Relaxed structures from a DFT study of a C dangling bond (backed by three Si) near the interface of SiO2 on the polar faces of 4H-SiC

They can include metastable forms and reference structures, such as a clean host or a free molecule. Learned potentials proposed many of the starting structures, and made any amorphous part.

A reaction's end (C91H10NO63Si120, net moment 1 μB), relaxed in r2SCAN:
285
Lattice="11.0972 0 0 -0.4268 11.089 0 -0.8096 0.6209 25.9901" pbc="T T T"
C 4.053 4.626 0.503
C 4.935 1.624 0.643
C 3.159 7.603 0.633
C 10.842 0.103 0.734
C 7.95 1.036 0.749
C 1.875 2.4 0.722
C 0.955 5.298 0.749
C 6.152 6.847 0.7
C 8.266 9.013 0.699
C 2.312 10.546 0.746
C 10.01 3.033 0.777
C 7.024 3.878 0.787
C 9.169 6.052 0.815
C 0.176 8.276 0.801
C 5.296 9.801 0.772
Si 3.627 2.893 1.237
Si 2.744 5.838 1.184
Si 5.731 5.117 1.298
Si 4.87 8.071 1.328
Si 1.887 8.805 1.341
Si 7.026 10.312 1.264
Si 1.447 0.66 1.356
Si 6.591 2.166 1.363
Si 0.586 3.567 1.415
Si 8.732 4.299 1.389
Si -0.24 6.579 1.445
Si 7.844 7.31 1.357
Si 9.976 9.492 1.365
Si 4.029 11.031 1.354
Si 9.629 1.353 1.489
C 2.744 5.833 3.133
C 1.466 0.667 3.245
C 6.587 2.145 3.246
C 3.616 2.89 3.168
C 5.722 5.104 3.199
C 7.868 7.313 3.238
C 4.872 8.064 3.214
C 1.898 8.798 3.229
C 7.027 10.304 3.188
C 4.029 11.028 3.235
C 9.6 1.38 3.328
C 0.612 3.608 3.28
C 8.731 4.346 3.265
C -0.235 6.568 3.296
C 9.994 9.517 3.251
Si 2.338 4.118 3.829
Si 4.444 6.335 3.827
Si 6.585 8.565 3.837
Si 6.165 0.421 3.861
Si 3.181 1.171 3.853
Si 0.206 1.887 3.921
Si 8.295 2.624 3.893
Si 5.305 3.38 3.85
Si 10.435 4.841 3.902
Si 7.433 5.586 3.857
Si 1.488 7.066 3.853
Si 9.573 7.803 3.891
Si 3.601 9.299 3.862
Si 0.614 10.023 3.873
Si 8.72 10.745 3.895
C 2.341 4.12 5.74
C 7.439 5.591 5.749
C 4.45 6.339 5.732
C 1.489 7.069 5.75
C 6.585 8.561 5.738
C 6.166 0.412 5.756
C 3.181 1.168 5.758
C 0.198 1.892 5.796
C 8.295 2.626 5.774
C 5.31 3.377 5.751
C 10.438 4.846 5.778
C 9.58 7.806 5.773
C 3.603 9.299 5.759
C 0.618 10.027 5.771
C 8.72 10.751 5.779
Si 1.479 0.664 6.406
Si 9.576 1.391 6.39
Si 6.583 2.133 6.382
Si 3.61 2.888 6.391
Si 0.636 3.624 6.386
Si 8.723 4.357 6.38
Si 5.726 5.107 6.367
Si 2.759 5.84 6.387
Si -0.221 6.576 6.377
Si 7.861 7.324 6.367
Si 4.881 8.063 6.374
Si 1.903 8.795 6.39
Si 10.007 9.53 6.401
Si 7.012 10.274 6.398
Si 4.033 11.022 6.392
C 7.86 7.332 8.244
C 1.478 0.669 8.296
C 9.576 1.391 8.264
C 6.58 2.126 8.266
C 3.612 2.884 8.291
C 0.642 3.627 8.265
C 8.729 4.357 8.257
C 5.725 5.111 8.251
C 2.757 5.841 8.286
C -0.215 6.582 8.254
C 4.885 8.064 8.271
C 1.905 8.797 8.283
C 10.01 9.536 8.287
C 7.013 10.279 8.291
C 4.033 11.02 8.29
Si 6.991 3.858 8.847
Si 9.161 6.114 8.836
Si 7.873 0.917 8.923
Si 4.882 1.651 8.945
Si 1.909 2.401 8.932
Si 10.038 3.106 8.859
Si 4.032 4.608 8.925
Si 1.051 5.346 8.919
Si 6.163 6.831 8.897
Si 3.187 7.566 8.923
Si 0.197 8.302 8.909
Si 8.296 9.046 8.911
Si 5.308 9.784 8.928
Si 2.33 10.523 8.922
Si -0.665 11.266 8.916
C 10.051 3.097 10.721
C 6.985 3.85 10.698
C 9.162 6.121 10.686
C 7.879 0.924 10.834
C 1.907 2.411 10.839
C 4.038 4.611 10.833
C 1.051 5.345 10.829
C 6.166 6.832 10.795
C 3.193 7.57 10.83
C 0.194 8.297 10.801
C 8.296 9.047 10.807
C 5.31 9.786 10.833
C 2.327 10.526 10.812
C -0.667 11.276 10.809
C 4.88 1.652 10.875
Si 8.732 4.356 11.117
Si 1.473 0.677 11.421
Si 5.771 5.094 11.402
Si -0.258 6.564 11.411
Si 7.882 7.301 11.403
Si 1.897 8.801 11.432
Si 10.014 9.545 11.41
Si 9.588 1.428 11.464
Si 6.606 2.165 11.462
Si 3.602 2.903 11.51
Si 0.604 3.624 11.468
Si 2.765 5.846 11.466
Si 4.902 8.062 11.474
Si 7.021 10.281 11.452
Si 4.022 11 11.489
C 8.74 4.342 12.841
C 1.479 0.68 13.279
C 5.816 5.083 13.283
C -0.284 6.537 13.315
C 7.902 7.274 13.301
C 1.88 8.8 13.308
C 10.018 9.562 13.281
C 7.022 10.283 13.341
C 9.587 1.456 13.444
C 6.621 2.179 13.396
C 0.567 3.629 13.423
C 2.785 5.863 13.372
C 4.921 8.058 13.418
C 4.022 10.984 13.411
C 3.585 2.923 13.473
Si 7.637 5.441 13.816
Si 8.357 2.882 13.899
Si 10.197 4.796 13.869
Si 4.557 6.302 13.937
Si 1.422 7.076 13.913
Si 9.597 7.819 13.867
Si 0.62 10.049 13.903
Si 8.731 10.782 13.944
Si 6.17 0.431 13.977
Si 3.166 1.15 13.976
Si 0.229 1.877 14.007
Si 5.35 3.415 13.976
Si 6.663 8.531 13.981
Si 3.559 9.221 14.044
Si 2.251 4.198 14.053
C 8.72 4.41 15.167
H 1.261 7.151 15.36
O 9.539 7.955 15.498
O 6.056 0.439 15.594
O 2.964 1.03 15.609
O 5.515 3.627 15.609
O 4.8 6.17 15.567
O 6.99 8.573 15.615
O 0.674 10.218 15.551
O 8.735 10.531 15.578
O 0.438 1.667 15.669
O 2.003 4.486 15.67
O 3.337 8.954 15.664
Si 8.489 9.02 16.148
Si 1.538 0.551 16.239
H 8.7 4.451 16.252
Si 5.196 4.919 16.534
H 10.414 1.775 17.09
Si 2.412 5.144 17.102
O 2.46 6.759 17.1
Si 3.091 8.257 17.123
Si 6.23 0.759 17.154
O 7.454 1.802 17.309
O 3.89 4.576 17.423
O 6.288 5.289 17.661
O 8.763 8.981 17.715
O 4.894 1.46 17.763
O 4.549 8.199 17.805
O 1.234 11.512 17.841
O 10.023 1.543 17.946
O 6.097 10.418 17.875
O 2.093 9.11 18.073
O 1.507 4.599 18.325
Si 8.614 2.163 18.379
O 8.735 3.785 18.524
O 8.959 6.499 18.693
Si 5.593 9.083 18.651
Si 8.401 8.003 18.946
Si 1.491 10.331 18.951
O 6.789 8.075 19.053
Si 4.567 2.227 19.158
O 3.004 2.616 19.282
Si 5.897 5.051 19.258
O 5.503 3.495 19.421
Si 8.715 5.095 19.481
Si 1.896 3.722 19.645
H 4.846 5.946 19.73
O 0.081 10.019 19.663
O 8.166 1.445 19.761
O 4.883 9.575 20.002
O 7.243 5.247 20.139
O 0.535 3.023 20.176
O 2.526 10.667 20.173
O 4.972 1.182 20.314
O 9.056 8.602 20.283
O 9.822 4.905 20.636
Si 4.074 10.779 20.691
Si -0.995 9.705 20.827
O 2.449 4.678 20.865
Si 8.683 1.181 21.264
Si -0.507 3.627 21.275
O 9.275 11.007 21.314
O 9.523 2.506 21.686
O 1.033 6.711 21.743
H 1.418 1.098 21.865
O -0.237 9.033 22.093
O 7.365 0.931 22.186
Si 1.661 5.272 22.157
O 4.529 10.686 22.246
O 0.429 4.229 22.481
Si 0.166 7.631 22.759
Si 5.657 11.536 23.067
O 9.928 6.792 23.191
O 2.534 5.533 23.498
O 5.294 1.615 23.824
O 8.866 4.435 24.096
O 1.111 7.871 24.056
O 9.567 1.899 24.206
O 4.031 3.671 24.207
O 2.728 1.454 24.323
O 5.09 5.945 24.32
O 3.911 8.112 24.272
O 6.644 8.238 24.265
O 2.362 10.039 24.32
O 8.749 10.27 24.339
O 6.203 10.668 24.304
O 0.007 11.264 24.317
Si 9.544 5.888 24.471
H 1.377 2.662 24.649
Si 3.668 5.161 24.606
Si 4.12 2.181 24.748
Si 5.313 7.477 24.822
Si 2.419 8.495 24.771
Si 7.319 9.639 24.833
Si 1.509 11.256 24.893
Si 9.612 11.586 24.854
Si 8.805 3.083 25.03
H 0.782 4.151 24.976
N 0.779 3.184 25.27
O -0.14 5.794 25.301
O 8.463 6.731 25.347
O 7.4 2.176 25.358
H 6.248 4.478 25.683
H -0.655 8.842 25.696
H 4.455 10.428 25.668

A reaction's end (C91H10NO63Si120, net moment 1 μB), relaxed in HSE06:
285
Lattice="11.0972 0 0 -0.4268 11.089 0 -0.8096 0.6209 25.9901" pbc="T T T"
C 4.049 4.618 0.505
C 4.949 1.617 0.663
C 6.149 6.84 0.718
C 3.155 7.591 0.658
C 8.265 9.014 0.718
C 10.85 0.094 0.786
C 7.955 1.031 0.778
C 10.012 3.028 0.808
C 7.027 3.872 0.807
C 0.953 5.283 0.753
C 9.172 6.053 0.821
C 0.177 8.27 0.827
C 5.301 9.793 0.79
C 2.322 10.534 0.774
C 1.901 2.349 0.93
Si 3.622 2.874 1.248
Si 2.742 5.824 1.198
Si 5.725 5.109 1.311
Si 4.868 8.063 1.346
Si 7.027 10.308 1.294
Si 1.466 0.643 1.403
Si 6.594 2.161 1.395
Si 0.613 3.545 1.411
Si 8.735 4.302 1.413
Si 7.844 7.306 1.37
Si 1.891 8.797 1.367
Si 9.976 9.482 1.398
Si 4.035 11.026 1.374
Si 9.635 1.344 1.524
Si -0.236 6.567 1.463
C 2.744 5.821 3.143
C 3.634 2.886 3.189
C 5.722 5.097 3.211
C 7.868 7.306 3.249
C 4.872 8.056 3.229
C 7.029 10.297 3.209
C 1.464 0.635 3.291
C 6.592 2.139 3.27
C 0.608 3.6 3.293
C 8.732 4.343 3.282
C -0.232 6.558 3.311
C 1.9 8.786 3.251
C 9.993 9.505 3.277
C 4.034 11.021 3.252
C 9.602 1.372 3.355
Si 2.34 4.103 3.837
Si 4.442 6.325 3.837
Si 6.585 8.558 3.849
Si 6.167 0.415 3.879
Si 3.182 1.165 3.868
Si 0.213 1.878 3.937
Si 8.299 2.618 3.909
Si 5.309 3.375 3.87
Si 10.439 4.83 3.915
Si 7.431 5.581 3.867
Si 1.492 7.054 3.865
Si 9.574 7.791 3.905
Si 3.602 9.293 3.877
Si 0.614 10.005 3.903
Si 8.722 10.735 3.915
C 2.342 4.112 5.747
C 4.45 6.332 5.738
C 6.586 8.554 5.746
C 6.167 0.405 5.768
C 3.183 1.16 5.771
C 0.2 1.884 5.809
C 8.297 2.62 5.786
C 5.314 3.371 5.765
C 10.438 4.839 5.789
C 7.438 5.585 5.757
C 1.49 7.059 5.758
C 9.58 7.796 5.784
C 3.604 9.292 5.769
C 0.617 10.012 5.793
C 8.721 10.742 5.793
Si 1.481 0.655 6.413
Si 9.579 1.383 6.396
Si 6.585 2.127 6.39
Si 3.612 2.88 6.397
Si 0.639 3.617 6.391
Si 8.725 4.351 6.385
Si 5.727 5.102 6.372
Si 2.76 5.831 6.392
Si -0.219 6.568 6.382
Si 7.86 7.317 6.372
Si 4.881 8.056 6.379
Si 1.905 8.784 6.4
Si 10.007 9.519 6.412
Si 7.012 10.266 6.406
Si 4.034 11.015 6.4
C 7.86 7.326 8.245
C 1.479 0.662 8.301
C 9.576 1.383 8.266
C 6.581 2.118 8.269
C 3.613 2.878 8.294
C 0.645 3.621 8.267
C 8.729 4.351 8.26
C 5.725 5.107 8.252
C 2.758 5.835 8.287
C -0.213 6.576 8.255
C 4.885 8.057 8.272
C 1.907 8.789 8.288
C 10.01 9.528 8.293
C 7.013 10.273 8.295
C 4.034 11.014 8.294
Si 6.99 3.851 8.842
Si 9.162 6.11 8.832
Si 7.874 0.911 8.923
Si 4.882 1.645 8.946
Si 1.909 2.394 8.931
Si 10.04 3.099 8.855
Si 4.033 4.601 8.923
Si 1.052 5.34 8.917
Si 6.163 6.826 8.895
Si 3.188 7.56 8.922
Si 0.198 8.294 8.909
Si 8.295 9.04 8.911
Si 5.307 9.778 8.927
Si 2.331 10.516 8.922
Si -0.664 11.26 8.915
C 10.053 3.09 10.713
C 6.983 3.844 10.69
C 9.162 6.119 10.678
C 7.879 0.92 10.83
C 1.908 2.406 10.834
C 4.038 4.605 10.826
C 1.051 5.339 10.823
C 6.166 6.828 10.79
C 3.193 7.565 10.824
C 0.195 8.292 10.797
C 8.295 9.042 10.803
C 5.309 9.781 10.829
C 2.328 10.521 10.809
C -0.668 11.271 10.804
C 4.88 1.647 10.872
Si 8.732 4.351 11.093
Si 1.472 0.672 11.412
Si 5.772 5.09 11.39
Si -0.258 6.558 11.402
Si 7.882 7.296 11.393
Si 1.898 8.796 11.423
Si 10.014 9.539 11.399
Si 7.02 10.277 11.441
Si 9.588 1.424 11.456
Si 6.606 2.161 11.454
Si 3.602 2.898 11.502
Si 0.603 3.618 11.458
Si 2.765 5.842 11.452
Si 4.901 8.059 11.466
Si 4.022 10.996 11.483
C 8.74 4.337 12.816
C 1.477 0.676 13.268
C 5.819 5.081 13.267
C -0.285 6.531 13.302
C 7.902 7.268 13.288
C 1.88 8.796 13.298
C 10.018 9.557 13.267
C 7.021 10.28 13.327
C 9.585 1.454 13.428
C 6.622 2.177 13.384
C 0.565 3.625 13.408
C 2.786 5.86 13.351
C 4.92 8.057 13.404
C 4.02 10.98 13.403
C 3.584 2.921 13.461
Si 10.194 4.791 13.844
Si 7.64 5.435 13.791
Si 8.357 2.881 13.873
Si 4.555 6.3 13.912
Si 1.423 7.07 13.893
Si 9.596 7.814 13.852
Si 0.619 10.045 13.888
Si 8.73 10.778 13.923
Si 6.17 0.429 13.964
Si 3.162 1.147 13.963
Si 0.227 1.873 13.992
Si 5.35 3.416 13.959
Si 2.249 4.198 14.029
Si 6.665 8.527 13.961
Si 3.558 9.218 14.034
C 8.721 4.406 15.131
H 1.267 7.14 15.341
O 4.79 6.172 15.54
O 9.537 7.953 15.482
O 0.671 10.215 15.533
O 6.062 0.438 15.58
O 2.954 1.027 15.593
O 5.513 3.637 15.589
O 2 4.5 15.641
O 6.993 8.572 15.591
O 8.736 10.526 15.553
O 0.431 1.659 15.652
O 3.337 8.957 15.655
Si 8.487 9.019 16.122
Si 1.53 0.545 16.22
H 8.704 4.447 16.215
Si 5.185 4.927 16.506
Si 6.221 0.763 17.137
H 10.413 1.798 17.063
Si 2.406 5.162 17.066
O 2.452 6.775 17.08
Si 3.088 8.268 17.114
O 7.46 1.778 17.303
O 3.879 4.591 17.395
O 6.266 5.307 17.637
O 4.896 1.494 17.727
O 8.745 8.997 17.691
O 4.539 8.21 17.809
O 1.222 11.5 17.823
O 10.032 1.6 17.928
O 6.056 10.433 17.878
O 2.098 9.117 18.074
O 1.498 4.612 18.281
Si 8.613 2.192 18.352
O 8.685 3.818 18.444
O 8.931 6.526 18.653
Si 5.573 9.098 18.658
Si 8.389 8.03 18.927
Si 1.496 10.338 18.947
Si 4.565 2.247 19.125
O 6.782 8.11 19.06
Si 5.868 5.072 19.23
O 3.005 2.635 19.253
O 5.487 3.518 19.402
Si 8.674 5.115 19.412
Si 1.904 3.749 19.599
H 4.819 5.968 19.705
O 0.102 10.017 19.684
O 8.203 1.517 19.765
O 4.867 9.583 20.014
O 0.556 3.037 20.137
O 7.218 5.271 20.099
O 2.529 10.7 20.164
O 4.98 1.197 20.269
O 9.064 8.616 20.258
O 9.784 4.892 20.549
Si 4.075 10.809 20.681
O 2.463 4.736 20.791
Si -0.994 9.708 20.827
Si -0.501 3.66 21.199
Si 8.718 1.213 21.257
O 9.281 11.02 21.289
O 9.593 2.513 21.705
O 1.072 6.795 21.721
Si 1.693 5.343 22.082
O -0.277 9.037 22.119
O 7.404 0.969 22.186
O 4.545 10.754 22.233
O 0.421 4.347 22.348
Si 0.168 7.64 22.77
Si 5.685 11.579 23.058
O 9.95 6.766 23.2
O 2.574 5.535 23.434
O 5.358 1.677 23.825
H 1.826 3.096 24.083
O 8.834 4.442 24.141
O 1.102 7.834 24.08
H 0.241 2.775 24.249
O 4.003 3.663 24.227
O 2.825 1.384 24.322
O 9.63 1.964 24.312
O 5.094 5.95 24.331
O 3.897 8.107 24.302
O 6.635 8.254 24.298
O 2.299 10.009 24.339
O 6.209 10.681 24.283
O 8.743 10.313 24.376
O 0.014 11.337 24.352
Si 9.543 5.89 24.491
N 1.014 3.29 24.64
H 0.787 4.27 24.633
Si 3.669 5.168 24.596
Si 4.162 2.174 24.769
Si 5.305 7.482 24.845
Si 2.4 8.481 24.799
Si 7.311 9.661 24.853
Si 1.52 11.271 24.925
Si 9.621 11.598 24.92
Si 8.751 3.103 25.088
O -0.149 5.741 25.324
O 7.4 2.152 25.399
O 8.489 6.751 25.369
H 6.244 4.474 25.704
H -0.654 8.842 25.723
H 4.463 10.422 25.686

A reaction's end (C91H10NO63Si120, net moment 1 μB), relaxed in HSE06:
285
Lattice="11.0972 0 0 -0.4268 11.089 0 -0.8096 0.6209 25.9901" pbc="T T T"
C 4.053 4.625 0.529
C 3.153 7.603 0.649
C 4.926 1.631 0.654
C 6.147 6.854 0.722
C 8.264 9.024 0.715
C 10.842 0.11 0.772
C 7.952 1.041 0.76
C 1.887 2.412 0.752
C 10.005 3.045 0.806
C 7.024 3.884 0.801
C 0.947 5.299 0.755
C 9.168 6.066 0.825
C 0.174 8.284 0.819
C 5.295 9.807 0.787
C 2.316 10.551 0.758
Si 2.742 5.836 1.197
Si 3.63 2.895 1.268
Si 5.727 5.123 1.314
Si 4.865 8.076 1.342
Si 7.024 10.32 1.284
Si 1.457 0.671 1.363
Si 6.585 2.171 1.373
Si 0.587 3.571 1.431
Si 8.727 4.315 1.409
Si 7.841 7.319 1.371
Si 1.888 8.811 1.354
Si 9.973 9.497 1.387
Si 4.029 11.04 1.366
Si 9.626 1.359 1.516
Si -0.241 6.585 1.461
C 2.744 5.837 3.143
C 3.628 2.898 3.193
C 5.724 5.11 3.213
C 4.87 8.07 3.226
C 1.9 8.805 3.24
C 7.028 10.31 3.201
C 4.031 11.034 3.247
C 1.471 0.679 3.251
C 9.601 1.386 3.348
C 6.589 2.15 3.256
C 0.615 3.612 3.293
C 8.732 4.355 3.279
C -0.232 6.573 3.309
C 7.869 7.32 3.25
C 9.995 9.523 3.267
Si 2.343 4.122 3.841
Si 4.444 6.339 3.835
Si 6.584 8.571 3.846
Si 6.166 0.427 3.871
Si 3.186 1.18 3.864
Si 0.209 1.893 3.931
Si 8.295 2.631 3.903
Si 5.311 3.387 3.865
Si 10.438 4.846 3.911
Si 7.433 5.594 3.868
Si 1.491 7.071 3.862
Si 9.575 7.808 3.901
Si 3.602 9.306 3.871
Si 0.616 10.032 3.879
Si 8.72 10.749 3.908
C 2.343 4.125 5.747
C 4.451 6.343 5.737
C 6.586 8.566 5.743
C 6.167 0.416 5.761
C 3.182 1.171 5.766
C 0.201 1.895 5.803
C 8.296 2.631 5.78
C 5.314 3.381 5.76
C 10.44 4.85 5.784
C 7.44 5.596 5.756
C 1.491 7.074 5.755
C 9.582 7.809 5.78
C 3.605 9.304 5.764
C 0.62 10.033 5.774
C 8.72 10.754 5.786
Si 1.482 0.668 6.41
Si 9.578 1.394 6.392
Si 6.585 2.136 6.386
Si 3.613 2.891 6.395
Si 0.639 3.628 6.389
Si 8.725 4.361 6.382
Si 5.728 5.112 6.37
Si 2.761 5.844 6.391
Si -0.218 6.58 6.379
Si 7.861 7.329 6.369
Si 4.882 8.067 6.377
Si 1.905 8.8 6.392
Si 10.009 9.534 6.403
Si 7.012 10.277 6.402
Si 4.035 11.025 6.396
C 5.726 5.114 8.25
C 7.861 7.335 8.242
C 1.48 0.671 8.297
C 9.577 1.392 8.262
C 6.581 2.126 8.266
C 3.614 2.886 8.291
C 0.645 3.629 8.264
C 8.73 4.358 8.257
C 2.759 5.843 8.285
C -0.212 6.584 8.252
C 4.886 8.066 8.27
C 1.907 8.799 8.281
C 10.012 9.538 8.286
C 7.014 10.281 8.291
C 4.035 11.022 8.291
Si 6.991 3.859 8.84
Si 9.162 6.117 8.829
Si 7.875 0.919 8.921
Si 4.883 1.653 8.945
Si 1.911 2.402 8.929
Si 10.04 3.106 8.854
Si 4.034 4.61 8.922
Si 1.053 5.348 8.915
Si 6.164 6.834 8.893
Si 3.188 7.568 8.919
Si 0.199 8.303 8.905
Si 8.297 9.048 8.907
Si 5.309 9.786 8.926
Si 2.332 10.524 8.919
Si -0.663 11.268 8.912
C 10.054 3.094 10.712
C 6.984 3.849 10.688
C 9.164 6.123 10.675
C 7.88 0.924 10.828
C 1.909 2.411 10.832
C 4.039 4.611 10.826
C 1.053 5.344 10.822
C 6.167 6.832 10.787
C 3.194 7.57 10.823
C 0.196 8.297 10.793
C 8.297 9.047 10.799
C 5.31 9.786 10.828
C 2.329 10.526 10.806
C -0.667 11.276 10.801
C 4.881 1.652 10.871
Si 8.734 4.356 11.093
Si 1.474 0.677 11.41
Si 5.773 5.094 11.389
Si -0.256 6.562 11.398
Si 7.883 7.301 11.389
Si 1.899 8.801 11.421
Si 10.015 9.544 11.397
Si 7.022 10.281 11.442
Si 9.589 1.427 11.457
Si 6.607 2.166 11.453
Si 3.602 2.902 11.502
Si 0.605 3.623 11.459
Si 2.766 5.845 11.454
Si 4.903 8.062 11.466
Si 4.023 11 11.483
C 8.742 4.339 12.816
C 1.478 0.678 13.265
C 5.821 5.082 13.267
C -0.283 6.532 13.297
C 7.903 7.269 13.282
C 1.881 8.797 13.294
C 10.019 9.558 13.264
C 7.022 10.281 13.329
C 9.585 1.454 13.431
C 6.624 2.179 13.382
C 0.566 3.627 13.409
C 2.787 5.861 13.357
C 4.922 8.057 13.404
C 4.022 10.982 13.404
C 3.585 2.922 13.462
Si 10.196 4.793 13.844
Si 7.641 5.437 13.791
Si 9.598 7.814 13.844
Si 8.358 2.882 13.874
Si 4.559 6.299 13.919
Si 1.424 7.072 13.894
Si 0.62 10.046 13.884
Si 8.732 10.775 13.928
Si 6.172 0.431 13.966
Si 3.163 1.148 13.963
Si 0.228 1.874 13.993
Si 5.352 3.416 13.959
Si 2.249 4.198 14.037
Si 6.667 8.527 13.96
Si 3.56 9.217 14.033
C 8.722 4.408 15.132
H 1.263 7.144 15.341
O 4.801 6.164 15.547
O 9.543 7.943 15.474
O 0.672 10.214 15.527
O 6.067 0.446 15.582
O 2.954 1.027 15.592
O 5.518 3.631 15.588
O 6.997 8.562 15.59
O 8.739 10.513 15.558
O 0.432 1.657 15.652
O 1.996 4.488 15.652
O 3.337 8.944 15.65
Si 8.493 9.003 16.123
Si 1.531 0.542 16.218
H 8.704 4.45 16.217
Si 5.191 4.916 16.513
Si 6.222 0.756 17.145
H 10.403 1.775 17.074
Si 2.407 5.143 17.082
O 2.457 6.755 17.077
Si 3.084 8.252 17.109
O 7.452 1.782 17.323
O 3.883 4.573 17.395
O 6.272 5.281 17.649
O 4.889 1.471 17.74
O 8.759 8.949 17.69
O 4.533 8.204 17.808
O 1.224 11.489 17.819
O 10.023 1.556 17.933
O 6.068 10.416 17.867
O 2.076 9.093 18.054
O 1.51 4.605 18.312
Si 8.613 2.16 18.379
O 8.716 3.781 18.514
Si 5.583 9.082 18.649
O 8.947 6.482 18.704
Si 8.395 7.99 18.933
Si 1.487 10.315 18.934
O 6.785 8.08 19.042
Si 4.55 2.226 19.136
Si 5.873 5.046 19.243
O 2.987 2.612 19.263
O 5.474 3.495 19.411
Si 8.69 5.078 19.484
Si 1.887 3.724 19.631
H 4.825 5.947 19.71
O 0.088 10.008 19.668
O 8.19 1.453 19.771
O 4.89 9.57 20.009
O 7.215 5.236 20.128
O 2.533 10.651 20.144
O 0.522 3.033 20.156
O 4.96 1.176 20.282
O 9.06 8.59 20.261
O 9.777 4.862 20.652
Si 4.072 10.777 20.676
Si -0.992 9.68 20.822
O 2.441 4.665 20.858
Si 8.693 1.159 21.27
Si -0.511 3.606 21.274
O 9.267 10.973 21.309
O 9.559 2.458 21.72
O 1.029 6.681 21.755
H 1.46 1.087 21.87
O -0.241 8.999 22.088
O 7.374 0.926 22.194
Si 1.666 5.244 22.162
O 4.522 10.711 22.232
O 0.428 4.206 22.474
Si 0.17 7.605 22.767
Si 5.651 11.542 23.066
O 9.928 6.78 23.211
O 2.547 5.502 23.492
O 5.311 1.613 23.849
O 8.819 4.456 24.139
O 1.113 7.831 24.067
O 4.119 3.679 24.213
O 2.767 1.414 24.305
O 9.686 1.999 24.313
O 3.909 8.135 24.296
O 6.644 8.241 24.301
O 2.307 10.013 24.322
O 6.186 10.653 24.293
O 5.065 5.96 24.352
O 8.726 10.335 24.366
O 0.005 11.312 24.355
Si 9.529 5.897 24.494
Si 3.657 5.136 24.624
Si 4.112 2.188 24.748
H 0.913 2.593 24.663
Si 5.301 7.486 24.845
Si 2.407 8.483 24.785
Si 7.308 9.655 24.849
Si 1.519 11.263 24.904
Si 9.614 11.615 24.903
H 0.712 4.165 25.028
Si 8.775 3.112 25.076
N 1.196 3.321 25.297
O -0.162 5.753 25.328
O 7.428 2.145 25.381
O 8.482 6.762 25.377
H 6.24 4.495 25.697
H -0.658 8.852 25.715
H 4.459 10.435 25.684
